At the GGA-PBE level, tetragonal Zn2AsH [P4/mmm] shows a volume per atom of 14.8 Å^3/atom. According to GGA-PBEsol, monoclinic Sc2BiAlO6 [Cm] has an average electron effective mass of 1.06 mₑ. At the r²SCAN level, NbVS5 [Pmn21] (remark: doubtful: it relaxed to a cell whose proportions differ from the given one's by over 8%) shows a harmonic mean of the directional hole effective masses of 1.129 mₑ. According to GGA-PBE, rhombohedral CoIr [R-3m] (cell parameters taken from CoFe) has a theoretical band gap of 0.00 eV. At the PET-MAD-S 1.6 (machine-learned potential) level, tetragonal ordered ZnSe0.5Te0.5 [P-4m2] ((100)-plane biaxial strain: +0.5%) shows a volume per atom of 25.7 Å^3/atom. According to LDA, triclinic PtPdSe2S2 [P-1] has a theoretical band gap of 0.19 eV. At the PBE+U level, monoclinic VMn6SbO12 [C2/m] shows a volume per atom of 10.9 Å^3/atom. According to GGA-PBEsol, cubic CdSe [Fm-3m] has a Fermi velocity averaged over the Fermi surface of 4.520 10⁵ m/s. At the SCAN level, rhombohedral AuZn3 [R-3m] (cell parameters taken from AuAg3) (remark: doubtful) shows a N(E) within ~0.2 eV of EF of 0.301 states/eV per atom and a Fermi velocity averaged over the Fermi surface of 10.95 10⁵ m/s. According to optB86b-vdW, monoclinic ZrSiC2 [Cm] (remark: doubtful) has an average electron effective mass of 1.84 mₑ. According to r²SCAN, orthorhombic MgHgSeTe [Pmm2] (cell parameters taken from MgMnSeTe) has an average electron effective mass of 0.11 mₑ. At the Stillinger-Weber (force field) level, monoclinic Cd3Zn3SeTe5 [Cm] shows a B0 of 54 GPa. According to revPBE, 4H-SiC [P63mc] (-2.4% (0001) biaxial strain, out-of-plane dimension fixed) has a strain-induced change in total energy of 24.71 meV per atom and an average in-plane stress (σxx + σyy)/2 (tensile > 0) of -15.43 GPa. According to r²SCAN, Ge9Sn [R3m] (remark: doubtful: it includes the strain energy of another functional's geometry) has a ΔHf of 0.03 eV/atom. According to GGA-PBEsol, HfTiO4 [I-4m2] (-2.4% biaxial strain in the (001) plane) (remark: without LO-TO splitting) has a highest optical phonon frequency at Γ of 735 cm^-1. According to SCAN, tetragonal La3Si2 [P4/mbm] ((001)-plane biaxial strain: -1.6%) has a N(E) within ~0.2 eV of EF of 0.978 states/eV per atom.